{"compound": "Si_Ta in a-Ta2N", "system": "mean of the per-site values", "method": "PBEsol on r2SCAN geometries", "remark": "not checked against measurements; a learned potential made the glass", "substitution energy (against bulk Si and bulk Ta) [eV]": 1.13}
{"compound": "single Ag-for-Co substitution 4.1 Å under the mixed Al–Co termination of CoAl(110)", "method": "RPBE on rescaled rev-vdW-DF2 geometries", "remark": "the same calculation in rev-vdW-DF2 missed its lab check on pure metals", "substitution energy (Ag taken from solid Ag, Co returned to ferromagnetic solid Co) [eV]": 1.96}
{"compound": "Pd(100) with one Pd atom 3.9 Å below the surface replaced by Sb", "method": "BEEF-vdW on rescaled rev-vdW-DF2 geometries", "remark": "the same calculation in rev-vdW-DF2 missed its lab check on pure metals", "substitution energy (Sb taken from gaseous SbH3 minus 3/2 H2, Pd returned to solid Pd) [eV]": -3.37}
{"compound": "B substituting for one Al atom in the outermost atomic layer of Al-terminated Al3Ta(110)", "method": "r2SCAN+rVV10 on rescaled rev-vdW-DF2 geometries", "remark": "the same calculation in rev-vdW-DF2 missed its lab check on pure metals", "substitution energy (B taken from gaseous BH3 minus 3/2 H2, Al returned to solid Al) [eV]": 0.43, "segregation energy (from the like site 5.3 Å deep, negative if this site is favored) [eV]": -0.92}
{"compound": "Ta substituting for one Si atom in the outermost atomic layer of Si-terminated IrSi(011)", "system": "c > a > b cell setting", "method": "r2SCAN+rVV10 on rescaled rev-vdW-DF2 geometries", "remark": "the same calculation in rev-vdW-DF2 missed its lab check on pure metals", "substitution energy (Ta taken from solid Ta, Si returned to solid Si) [eV]": 1.42}
{"compound": "single Hf-for-Ni substitution 4.2 Å under the mixed Al–Ni termination of NiAl(110)", "method": "RPBE on rescaled rev-vdW-DF2 geometries", "remark": "the same calculation in rev-vdW-DF2 missed its lab check on pure metals", "substitution energy (Hf taken from solid Hf, Ni returned to ferromagnetic solid Ni) [eV]": 2.34}
{"compound": "S_Rh in RhSi(011) (structure type MnP, Si termination, depth 3.3 Å)", "system": "c > a > b cell setting", "method": "r2SCAN+rVV10 on rescaled rev-vdW-DF2 geometries", "remark": "the same calculation in rev-vdW-DF2 missed its lab check on pure metals", "substitution energy (S taken from gaseous H2S minus H2, Rh returned to solid Rh) [eV]": 3.07}
{"compound": "phosphorus replacing one molybdenum atom 4.6 Å beneath the silicon-terminated (10-11) face of hexagonal MoSi2", "method": "r2SCAN+rVV10 on rescaled rev-vdW-DF2 geometries", "remark": "the same calculation in rev-vdW-DF2 missed its lab check on pure metals", "substitution energy (P taken from gaseous PH3 minus 3/2 H2, Mo returned to solid Mo) [eV]": 4.56}